First-principles data

r2SCAN+rVV10 run on pristine Ru(10-10), reaction [C6H6N]* + MoCl5 → Cl* + [C6H6N]MoCl4* at a full inhibitor layer of aniline (bound by aniline → C6H6N* + ½ H2; 3.3 per nm²), surface cell area 0.92 nm² (remark: its electronic state is in doubt; r2SCAN+rVV10's magnetism here may be an artefact) finished: Bader charge of the reacting Ru atom at the transition state = 0.28 e, Bader charge of the reacting N atom at the transition state = -1.19 e, Bader charge of the reacting Mo atom at the transition state = 1.87 e, Bader charge of the reacting Cl atom at the transition state = -0.57 e